Computed values

AgCu2VSe4 (P-42m) was studied in HSE06, where its optical dielectric constant equals 6.23, its index of refraction equals 2.50, its birefringence δ equals 0.124, its normal-incidence reflectivity from ε∞ equals 0.183 and its optical polarizability equals 29.1 Å³ per formula unit.
Electrons in La6Al2GeS14 (P3) was studied in HSE06 with spin–orbit coupling, where its maximum S²σ/τ at room temperature equals 10 ×10¹⁰ W/(m K² s), its maximum S²σ/τ at 600 K equals 18 ×10¹⁰ W/(m K² s) and its maximum S²σ/τ at 900 K equals 21 ×10¹⁰ W/(m K² s).